Calculated properties

Q: What does r2SCAN give for HfMn in Fd$\bar{3}$m?
A: The mean Bader effective charge Q$_B$ of Hf is 0.77 e and the mean Bader effective charge Q$_B$ of Mn is -0.77 e.

Task: estimate the r2SCAN+U result for KTl$_2$MoF$_6$ in Fm$\bar{3}$m.
Answer: mean Bader effective charge Q$_B$ of K 0.88 e, mean Bader effective charge Q$_B$ of Tl 0.89 e, mean Bader effective charge Q$_B$ of Mo 2.14 e and mean Bader effective charge Q$_B$ of F -0.80 e

Q: What does r2SCAN give for ScIrH3 in Cmcm?
A: The mean Bader effective charge Q$_B$ of Sc is 1.79 e, the mean Bader effective charge Q$_B$ of Ir is -0.74 e and the mean Bader effective charge Q$_B$ of H is -0.35 e.

Q: What does r2SCAN give for Nb$_3$Ni in Cmmm?
A: The mean Bader effective charge Q$_B$ of Nb is 0.25 e and the mean Bader effective charge Q$_B$ of Ni is -0.75 e.